Computed values

Task: estimate the N12 result for Au3In2Sc2 in #166.
Answer: E_form -0.43 eV atom⁻¹